Relaxed structures from a DFT study of In on Si's site at the Si core of the Frank partial of vacancy type in SiC (P63mc)

They can include metastable forms and reference structures, such as a clean host or a free molecule. Learned potentials proposed many of the starting structures, and made any amorphous part.

The defect in the dipole's cell (C360InSi359, charge -1), relaxed in r2SCAN:
720
Lattice="15.9459 -19.0004 0.0069 16.0182 19.0004 0.1043 0 0 12.3107" pbc="T T T"
C 15.936 -9.07 0.033
Si 19.473 -8.436 0.049
C 21.252 -8.998 0.052
C 14.196 -6.484 0.051
C 19.48 -6.549 0.072
Si 15.982 -5.929 0.069
Si 21.235 -5.868 0.074
C 16.03 -4.058 0.106
C 21.247 -4.004 0.095
C 10.71 -3.704 0.068
Si 17.794 -3.438 0.111
Si 12.55 -3.334 0.105
C 28.176 -0.389 0.134
C 8.988 2.863 0.12
Si 21.244 3.995 0.149
C 10.687 5.602 0.117
Si 7.115 5.745 0.067
C 16.009 5.929 0.124
C 21.272 5.856 0.108
Si 12.457 6.373 0.12
Si 17.769 6.57 0.116
C 7.126 7.652 0.065
C 12.468 8.25 0.097
C 17.768 8.462 0.091
Si 10.659 8.68 0.087
Si 15.991 9.076 0.091
C 10.664 10.56 0.065
C 17.869 -1.565 0.152
C 12.691 -1.509 0.188
Si 10.981 -0.87 0.237
Si 16.131 -0.934 0.162
Si 21.331 -0.917 0.156
C 16.121 0.931 0.194
Si 14.387 1.55 0.208
Si 19.504 1.549 0.229
C 14.291 3.409 0.164
C 19.484 3.422 0.158
Si 10.732 3.744 0.155
Si 16.03 4.056 0.154
C 11.042 0.918 0.295
C 21.211 0.905 0.32
Si 9.222 1.024 0.399
Si 6.354 0.231 1.224
C 4.495 -0.357 1.344
C 25.272 0.455 1.343
C 8 -3.314 1.406
C 2.633 -2.904 1.444
Si 4.458 -2.306 1.417
Si 0.798 0.318 1.432
C 16.783 -16.755 1.469
C 18.617 -14.201 1.521
C 13.231 -14.033 1.5
Si 15.028 -13.489 1.512
Si 20.404 -13.52 1.548
C 15.042 -11.567 1.543
C 9.726 -11.08 1.523
Si 13.286 -10.817 1.537
C 7.945 -8.379 1.502
Si 11.515 -8.142 1.54
C 6.167 -5.671 1.476
Si 7.971 -5.22 1.462
Si 24.22 -1.099 1.529
Si 27.217 0.498 1.5
C 6.348 2.285 1.48
Si 2.66 2.876 1.469
C 20.401 -11.59 1.575
Si 18.607 -10.998 1.562
C 18.598 -9.097 1.582
C 13.267 -8.924 1.557
C 23.925 -8.75 1.6
Si 16.83 -8.456 1.578
Si 22.119 -8.307 1.596
C 16.844 -6.567 1.605
C 22.118 -6.44 1.61
C 11.521 -6.259 1.557
Si 18.61 -5.938 1.615
Si 13.34 -5.829 1.593
Si 23.868 -5.711 1.599
C 18.643 -4.066 1.644
C 13.398 -3.98 1.64
C 23.843 -3.893 1.596
Si 20.393 -3.407 1.644
Si 9.818 -3.009 1.61
Si 25.498 -2.972 1.587
C 29.132 -2.972 1.585
C 30.927 -0.315 1.555
C 27.365 2.521 1.559
Si 29.183 3.021 1.572
Si 8.036 3.306 1.633
Si 23.879 3.811 1.573
C 8.028 5.216 1.619
C 23.929 5.659 1.593
Si 25.751 6.024 1.607
Si 9.776 6.095 1.647
Si 20.413 6.51 1.644
C 9.797 7.978 1.629
Si 7.982 8.373 1.606
C 15.123 8.419 1.635
C 20.416 8.393 1.622
Si 23.992 8.731 1.61
Si 13.329 8.939 1.631
Si 18.655 9.077 1.625
C 13.321 10.836 1.608
C 18.643 10.975 1.606
Si 11.512 11.298 1.601
Si 22.203 11.419 1.602
Si 16.859 11.63 1.604
C 11.5 13.211 1.589
C 16.846 13.55 1.583
Si 13.229 14.076 1.588
Si 18.641 14.172 1.576
Si 14.984 16.744 1.562
Si 15.182 -3.417 1.651
C 15.275 -1.553 1.7
C 20.476 -1.549 1.692
Si 13.549 -0.914 1.726
Si 18.723 -0.937 1.699
Si 16.947 1.562 1.738
C 11.678 3.32 1.706
C 16.89 3.439 1.698
C 22.092 3.36 1.685
Si 13.408 3.988 1.698
Si 18.638 4.056 1.692
C 13.37 5.839 1.663
C 18.638 5.932 1.659
Si 15.124 6.534 1.659
C 9.951 -1.178 1.805
C 13.566 0.927 1.758
C 18.674 0.927 1.761
Si 11.827 1.506 1.809
Si 22.167 1.508 1.857
C 8.765 -0.068 2.047
C 7.283 -0.557 2.611
Si 24.493 1.27 2.83
Si 7.182 -2.508 2.9
Si 3.57 0.304 2.919
C 14.042 -16.694 3.006
Si 15.871 -16.102 3.014
C 15.912 -14.173 3.048
Si 12.379 -13.297 3.044
Si 8.848 -7.844 3.04
C 8.834 -5.944 3.019
Si 5.315 -4.946 3.007
C 5.349 -3.003 2.967
C 1.732 -0.328 2.958
C 3.587 2.236 3
Si 5.402 2.907 3.027
Si 17.71 -13.558 3.063
C 17.716 -11.638 3.094
C 12.382 -11.379 3.071
Si 15.941 -10.97 3.088
Si 21.264 -10.887 3.122
Si 10.636 -10.561 3.063
C 15.936 -9.073 3.11
C 21.252 -8.999 3.129
C 10.602 -8.669 3.073
Si 14.179 -8.363 3.102
Si 19.474 -8.436 3.127
Si 24.799 -8.042 3.14
C 14.197 -6.485 3.129
C 19.481 -6.548 3.15
C 24.802 -6.173 3.137
Si 15.982 -5.929 3.147
Si 10.662 -5.568 3.096
Si 26.525 -5.267 3.133
C 10.71 -3.704 3.146
Si 22.992 -3.317 3.134
C 26.494 -3.338 3.126
Si 28.17 -2.341 3.104
C 23.153 -1.423 3.108
C 28.069 -0.274 3.07
Si 29.968 0.348 3.078
C 24.694 3.093 3.092
Si 26.545 3.321 3.108
C 5.382 4.87 3.08
C 26.597 5.252 3.137
Si 7.116 5.745 3.144
Si 23.072 6.334 3.14
C 7.126 7.652 3.142
C 23.074 8.21 3.147
C 10.664 10.559 3.142
C 21.305 10.849 3.143
C 15.977 10.974 3.147
Si 14.178 11.544 3.144
Si 19.54 11.586 3.141
C 14.157 13.477 3.126
C 19.532 13.505 3.119
Si 15.935 14.18 3.12
C 15.916 16.107 3.1
Si 17.735 16.747 3.086
Si 21.237 -5.867 3.152
C 16.029 -4.058 3.184
C 21.253 -4.002 3.173
Si 17.793 -3.438 3.19
Si 12.549 -3.334 3.183
C 17.866 -1.566 3.232
Si 16.129 -0.935 3.242
Si 21.357 -0.913 3.227
C 8.988 2.863 3.198
C 14.29 3.409 3.242
C 19.49 3.422 3.233
Si 10.732 3.744 3.233
Si 21.249 3.987 3.221
Si 16.029 4.056 3.232
C 10.687 5.602 3.195
C 16.008 5.929 3.202
C 21.273 5.852 3.183
Si 12.457 6.372 3.197
Si 17.769 6.57 3.194
C 12.468 8.249 3.175
C 17.768 8.462 3.169
Si 10.66 8.679 3.165
Si 21.32 8.959 3.156
Si 15.992 9.074 3.169
C 12.691 -1.509 3.266
Si 10.981 -0.869 3.315
C 16.116 0.93 3.276
Si 14.384 1.55 3.289
Si 19.539 1.55 3.298
C 11.043 0.919 3.374
C 21.278 0.918 3.373
Si 9.222 1.024 3.477
Si 6.357 0.231 4.301
C 4.5 -0.357 4.422
C 25.26 0.46 4.427
C 16.784 -16.756 4.547
Si 7.971 -5.22 4.54
C 8 -3.314 4.484
C 2.637 -2.905 4.521
Si 4.461 -2.306 4.495
Si 0.795 0.319 4.503
Si 2.662 2.875 4.547
C 18.616 -14.202 4.598
C 13.23 -14.037 4.579
Si 15.028 -13.49 4.591
Si 20.404 -13.52 4.626
C 15.04 -11.569 4.621
C 9.729 -11.093 4.596
Si 18.606 -10.998 4.64
Si 13.284 -10.821 4.615
C 13.266 -8.927 4.633
C 7.946 -8.381 4.579
Si 11.516 -8.141 4.617
C 11.521 -6.259 4.635
C 6.167 -5.672 4.554
C 29.12 -2.948 4.643
Si 24.227 -1.102 4.615
C 30.905 -0.313 4.616
Si 27.193 0.524 4.56
C 6.349 2.285 4.558
C 27.364 2.521 4.642
Si 14.98 16.747 4.632
C 20.401 -11.59 4.652
C 18.598 -9.097 4.659
C 23.925 -8.751 4.677
Si 16.83 -8.457 4.655
Si 22.119 -8.308 4.673
C 16.845 -6.567 4.682
C 22.119 -6.44 4.688
Si 18.611 -5.937 4.692
Si 13.341 -5.829 4.67
Si 23.868 -5.713 4.677
C 18.646 -4.064 4.721
C 13.398 -3.98 4.717
C 23.845 -3.894 4.674
Si 15.182 -3.417 4.729
Si 20.397 -3.404 4.719
Si 9.818 -3.009 4.688
Si 25.498 -2.976 4.669
Si 29.185 3.022 4.654
Si 8.036 3.306 4.71
Si 23.877 3.799 4.653
C 8.028 5.216 4.696
C 23.93 5.65 4.666
C 13.37 5.839 4.742
C 18.638 5.931 4.735
Si 25.753 6.004 4.68
Si 9.776 6.095 4.725
Si 15.124 6.534 4.737
Si 20.413 6.51 4.719
C 9.797 7.978 4.706
Si 7.982 8.372 4.683
C 15.123 8.419 4.713
C 20.416 8.393 4.698
Si 23.993 8.728 4.686
Si 13.329 8.936 4.709
Si 18.655 9.076 4.703
C 13.32 10.832 4.685
C 18.644 10.974 4.684
Si 11.512 11.296 4.679
Si 22.203 11.418 4.679
Si 16.861 11.628 4.681
C 11.5 13.21 4.665
C 16.849 13.547 4.66
Si 13.225 14.078 4.658
Si 18.643 14.171 4.653
C 15.274 -1.553 4.778
C 20.488 -1.544 4.761
Si 13.549 -0.915 4.804
Si 18.73 -0.937 4.772
C 13.565 0.927 4.838
C 18.693 0.928 4.828
Si 16.957 1.561 4.81
C 11.678 3.32 4.784
C 16.893 3.438 4.773
C 22.09 3.361 4.766
Si 13.408 3.988 4.776
Si 18.64 4.055 4.767
C 9.951 -1.178 4.883
Si 11.826 1.506 4.888
Si 22.168 1.513 4.954
C 8.765 -0.068 5.125
C 7.284 -0.558 5.689
Si 24.481 1.272 5.918
C 5.349 -3.003 6.045
Si 7.182 -2.508 5.978
C 1.732 -0.328 6.028
Si 3.57 0.303 5.993
C 14.041 -16.695 6.084
Si 15.87 -16.102 6.093
C 15.911 -14.174 6.126
Si 17.709 -13.558 6.14
Si 12.378 -13.298 6.125
C 12.382 -11.379 6.149
Si 10.636 -10.561 6.137
C 10.602 -8.669 6.147
Si 8.848 -7.844 6.117
C 8.834 -5.944 6.096
Si 5.315 -4.946 6.085
C 28.064 -0.276 6.091
Si 29.967 0.347 6.149
C 3.587 2.236 6.077
Si 5.402 2.907 6.105
C 17.716 -11.638 6.171
Si 15.941 -10.97 6.165
Si 21.264 -10.887 6.199
C 15.936 -9.073 6.187
C 21.252 -8.999 6.207
Si 14.179 -8.363 6.179
Si 19.474 -8.436 6.204
Si 24.8 -8.044 6.217
C 14.197 -6.485 6.206
C 19.481 -6.548 6.227
C 24.803 -6.177 6.213
Si 15.983 -5.928 6.224
Si 21.237 -5.867 6.23
Si 10.662 -5.568 6.173
Si 26.525 -5.269 6.212
C 21.252 -4.002 6.25
C 10.71 -3.704 6.223
Si 22.993 -3.319 6.213
C 26.495 -3.341 6.204
Si 28.169 -2.344 6.174
C 23.152 -1.424 6.185
C 24.695 3.095 6.171
Si 26.544 3.319 6.197
C 5.382 4.87 6.158
C 26.597 5.251 6.216
Si 7.116 5.745 6.222
Si 23.071 6.336 6.214
C 7.126 7.652 6.22
C 23.074 8.212 6.222
C 17.769 8.461 6.246
Si 10.66 8.679 6.243
Si 21.32 8.959 6.232
Si 15.992 9.074 6.247
C 10.665 10.558 6.22
C 21.305 10.849 6.221
C 15.978 10.974 6.224
Si 14.178 11.543 6.218
Si 19.54 11.586 6.219
C 14.157 13.475 6.194
C 19.532 13.505 6.197
Si 15.935 14.179 6.193
C 15.916 16.106 6.169
Si 17.735 16.747 6.16
C 16.03 -4.058 6.261
Si 17.794 -3.437 6.266
Si 12.549 -3.334 6.26
C 17.87 -1.564 6.306
C 12.69 -1.509 6.344
Si 16.132 -0.935 6.317
Si 21.358 -0.913 6.306
C 8.987 2.863 6.276
C 14.293 3.409 6.319
C 19.488 3.423 6.31
Si 10.732 3.744 6.311
Si 21.245 3.995 6.298
Si 16.032 4.055 6.309
C 10.687 5.602 6.272
C 16.009 5.928 6.28
C 21.272 5.857 6.258
Si 12.457 6.372 6.276
Si 17.77 6.569 6.271
C 12.468 8.249 6.253
Si 10.98 -0.87 6.393
C 16.126 0.93 6.351
Si 14.39 1.55 6.365
Si 19.538 1.551 6.375
C 11.041 0.918 6.452
C 21.269 0.918 6.454
Si 9.221 1.024 6.555
Si 6.354 0.231 7.38
C 4.495 -0.358 7.5
C 25.265 0.451 7.506
C 16.782 -16.756 7.625
C 6.167 -5.671 7.631
Si 7.971 -5.221 7.617
C 8 -3.314 7.562
C 2.633 -2.904 7.599
Si 4.458 -2.306 7.573
Si 0.797 0.317 7.573
Si 27.215 0.491 7.624
C 6.348 2.285 7.635
Si 2.66 2.875 7.625
C 18.617 -14.202 7.675
C 13.23 -14.035 7.658
Si 15.027 -13.49 7.67
Si 20.404 -13.52 7.703
C 15.041 -11.568 7.699
C 20.401 -11.59 7.729
C 9.726 -11.08 7.67
Si 18.607 -10.998 7.717
Si 13.285 -10.818 7.692
C 18.598 -9.098 7.736
C 13.267 -8.924 7.709
Si 16.83 -8.456 7.732
C 7.945 -8.379 7.656
Si 11.515 -8.142 7.694
C 11.521 -6.26 7.712
Si 13.34 -5.829 7.747
C 23.846 -3.903 7.747
Si 25.497 -2.977 7.748
C 29.133 -2.977 7.701
Si 24.22 -1.107 7.698
C 30.926 -0.316 7.678
C 27.364 2.516 7.726
Si 29.181 3.019 7.737
Si 23.871 3.815 7.726
C 23.927 5.663 7.738
C 11.5 13.21 7.743
C 16.846 13.55 7.737
Si 13.229 14.073 7.726
Si 18.641 14.172 7.731
Si 14.983 16.743 7.702
C 23.925 -8.751 7.756
Si 22.119 -8.309 7.751
C 16.844 -6.566 7.759
C 22.118 -6.442 7.765
Si 18.611 -5.937 7.769
Si 23.87 -5.718 7.753
C 18.645 -4.065 7.798
C 13.398 -3.98 7.794
Si 15.182 -3.417 7.806
Si 20.395 -3.405 7.797
Si 9.818 -3.009 7.766
C 20.482 -1.543 7.836
Si 18.729 -0.936 7.848
Si 8.036 3.306 7.788
C 22.083 3.375 7.839
Si 18.642 4.054 7.846
C 8.028 5.216 7.774
C 13.371 5.839 7.819
C 18.64 5.931 7.814
Si 25.749 6.024 7.753
Si 9.776 6.095 7.803
Si 15.125 6.534 7.814
Si 20.414 6.511 7.798
C 9.797 7.978 7.784
Si 7.982 8.372 7.761
C 15.123 8.419 7.79
C 20.417 8.394 7.776
Si 23.992 8.731 7.762
Si 13.329 8.938 7.787
Si 18.655 9.076 7.78
C 13.321 10.836 7.762
C 18.643 10.975 7.761
Si 11.512 11.297 7.757
Si 22.203 11.419 7.757
Si 16.86 11.629 7.759
C 15.275 -1.553 7.854
Si 13.549 -0.915 7.88
C 13.566 0.927 7.913
C 18.701 0.929 7.911
Si 16.962 1.562 7.89
C 11.678 3.32 7.862
C 16.895 3.438 7.852
Si 13.409 3.988 7.853
C 9.95 -1.178 7.96
Si 11.827 1.506 7.964
Si 22.168 1.525 8.02
C 8.764 -0.068 8.203
C 7.283 -0.558 8.767
Si 24.436 1.303 8.941
C 28.173 -0.397 9.027
C 5.348 -3.002 9.123
Si 7.181 -2.508 9.056
C 1.723 -0.328 9.109
Si 3.564 0.303 9.073
C 14.03 -16.701 9.163
Si 15.861 -16.106 9.171
C 15.912 -14.173 9.203
Si 17.709 -13.559 9.217
Si 12.38 -13.285 9.202
C 17.717 -11.638 9.248
C 12.385 -11.369 9.227
Si 15.944 -10.965 9.242
Si 10.636 -10.56 9.215
C 10.601 -8.668 9.226
Si 8.848 -7.844 9.195
C 8.834 -5.944 9.174
Si 5.314 -4.946 9.162
Si 28.193 -2.343 9.221
C 23.122 -1.464 9.244
Si 29.962 0.32 9.206
C 3.585 2.236 9.155
Si 5.401 2.906 9.183
C 24.691 3.117 9.234
C 5.382 4.87 9.235
C 15.911 16.109 9.249
Si 17.73 16.748 9.239
Si 21.263 -10.887 9.277
C 15.936 -9.07 9.263
C 21.252 -8.999 9.285
Si 14.179 -8.362 9.256
Si 19.472 -8.437 9.282
Si 24.8 -8.041 9.297
C 19.479 -6.551 9.305
C 14.196 -6.484 9.283
C 24.802 -6.172 9.294
Si 15.982 -5.929 9.302
Si 21.234 -5.871 9.307
Si 10.662 -5.568 9.251
Si 26.525 -5.261 9.29
C 16.03 -4.058 9.338
C 21.246 -4.01 9.326
C 10.71 -3.704 9.301
Si 17.793 -3.438 9.343
Si 12.55 -3.334 9.338
Si 22.985 -3.334 9.282
C 26.5 -3.333 9.28
Si 26.539 3.372 9.269
C 26.591 5.291 9.278
Si 7.115 5.745 9.3
C 21.273 5.858 9.34
Si 23.073 6.337 9.293
Si 17.77 6.57 9.349
C 7.126 7.652 9.298
C 12.468 8.25 9.33
C 23.075 8.213 9.301
C 17.768 8.462 9.324
Si 10.66 8.68 9.32
Si 21.321 8.959 9.311
Si 15.992 9.076 9.324
C 10.664 10.56 9.298
C 21.304 10.85 9.299
C 15.976 10.977 9.302
Si 14.176 11.549 9.298
Si 19.539 11.587 9.296
C 14.153 13.484 9.277
C 19.531 13.506 9.274
Si 15.932 14.183 9.272
C 17.868 -1.565 9.382
C 12.691 -1.509 9.421
Si 16.131 -0.935 9.394
Si 21.353 -0.917 9.381
C 16.121 0.93 9.425
Si 14.387 1.55 9.441
C 8.987 2.863 9.353
C 14.292 3.409 9.397
C 19.491 3.422 9.391
Si 10.732 3.744 9.388
Si 21.247 3.995 9.378
Si 16.031 4.056 9.387
C 10.687 5.602 9.35
C 16.009 5.929 9.357
Si 12.457 6.373 9.353
Si 10.98 -0.87 9.47
C 11.042 0.918 9.528
Si 19.553 1.551 9.461
C 21.302 0.919 9.551
Si 9.222 1.024 9.632
Si 6.353 0.231 10.457
C 24.933 0.515 10.548
C 8 -3.314 10.639
C 4.494 -0.358 10.578
C 16.779 -16.757 10.702
C 13.25 -14.003 10.735
Si 15.036 -13.475 10.747
C 7.945 -8.379 10.734
C 6.166 -5.671 10.709
Si 7.971 -5.22 10.695
C 2.632 -2.904 10.677
Si 4.457 -2.306 10.65
Si 0.783 0.317 10.658
In 27.127 0.501 10.719
C 6.348 2.285 10.713
Si 2.658 2.874 10.702
C 18.616 -14.202 10.753
Si 20.403 -13.521 10.781
C 15.049 -11.556 10.776
C 20.401 -11.59 10.807
C 9.727 -11.081 10.752
Si 18.606 -10.998 10.795
Si 13.289 -10.814 10.77
C 18.597 -9.098 10.814
C 13.267 -8.921 10.788
C 23.925 -8.75 10.834
Si 16.829 -8.456 10.81
Si 22.119 -8.307 10.829
Si 11.515 -8.141 10.772
C 16.843 -6.567 10.837
C 22.119 -6.439 10.843
C 11.521 -6.259 10.79
Si 18.609 -5.938 10.847
Si 13.34 -5.829 10.825
Si 23.87 -5.707 10.834
C 23.847 -3.886 10.83
Si 9.818 -3.009 10.843
Si 25.504 -2.95 10.825
C 29.119 -2.944 10.798
Si 24.149 -1.111 10.76
C 30.897 -0.318 10.771
C 27.358 2.739 10.805
Si 29.175 3.055 10.811
Si 23.88 3.806 10.809
C 23.928 5.658 10.821
Si 25.751 6.021 10.836
Si 7.982 8.373 10.839
Si 23.993 8.731 10.842
C 13.32 10.837 10.841
C 18.643 10.975 10.839
Si 11.512 11.3 10.834
Si 22.203 11.419 10.835
Si 16.859 11.631 10.837
C 11.499 13.212 10.821
C 16.845 13.551 10.815
Si 13.223 14.089 10.813
Si 18.64 14.173 10.809
Si 14.975 16.747 10.787
C 18.643 -4.066 10.876
C 13.398 -3.98 10.872
Si 15.183 -3.417 10.883
Si 20.394 -3.408 10.873
C 15.276 -1.553 10.932
C 20.479 -1.548 10.913
Si 18.725 -0.938 10.926
Si 8.036 3.306 10.866
C 11.678 3.32 10.939
C 16.892 3.439 10.929
C 22.086 3.369 10.926
Si 13.409 3.989 10.93
Si 18.639 4.055 10.925
C 8.028 5.216 10.852
C 13.371 5.839 10.897
C 18.639 5.932 10.891
Si 9.775 6.095 10.88
Si 15.125 6.535 10.892
Si 20.414 6.511 10.876
C 9.797 7.978 10.862
C 15.123 8.42 10.868
C 20.416 8.394 10.855
Si 13.329 8.939 10.864
Si 18.655 9.077 10.858
C 9.95 -1.178 11.038
Si 13.55 -0.915 10.958
C 13.566 0.927 10.99
C 18.686 0.927 10.979
Si 11.827 1.506 11.042
Si 16.953 1.562 10.962
Si 22.131 1.531 11.177
C 8.764 -0.068 11.28
C 7.283 -0.558 11.844
Si 7.181 -2.508 12.133
Si 3.564 0.303 12.15
Si 24.387 1.31 12.123
C 14.032 -16.7 12.237
Si 15.862 -16.105 12.246
Si 5.314 -4.946 12.24
C 5.348 -3.002 12.2
C 1.723 -0.328 12.187
C 3.585 2.236 12.232
C 15.913 -14.173 12.281
Si 17.709 -13.559 12.296
Si 12.382 -13.282 12.278
C 17.717 -11.637 12.328
C 12.386 -11.367 12.304
Si 15.944 -10.965 12.322
Si 10.636 -10.56 12.295
C 10.601 -8.668 12.305
Si 14.179 -8.362 12.335
Si 8.848 -7.844 12.273
C 8.834 -5.944 12.252
Si 10.662 -5.568 12.329
C 23.119 -1.428 12.349
Si 29.969 0.321 12.333
Si 5.401 2.907 12.26
C 24.704 3.122 12.331
Si 26.542 3.377 12.346
C 5.382 4.87 12.313
C 15.911 16.109 12.33
Si 17.73 16.748 12.317
Si 21.263 -10.887 12.355
Si 24.8 -8.04 12.373
C 24.803 -6.171 12.371
Si 26.526 -5.261 12.366
Si 22.983 -3.318 12.37
C 26.502 -3.334 12.362
Si 28.194 -2.341 12.364
C 26.594 5.295 12.387
Si 23.073 6.335 12.373
C 23.075 8.211 12.38
Si 21.321 8.959 12.389
C 21.305 10.85 12.377
C 15.976 10.977 12.38
Si 14.176 11.549 12.375
Si 19.539 11.587 12.374
C 14.152 13.485 12.356
C 19.531 13.506 12.352
Si 15.931 14.183 12.351
